DFT results

crystal; space group; case; theory; remark; E_f [eV/atom]
SrPbRu2O6; Pmma, No. 51; 67% unlike-species pairs, Pmma ordering; DFT (LDA); doubtful: it includes the strain energy of another functional's geometry; -1.74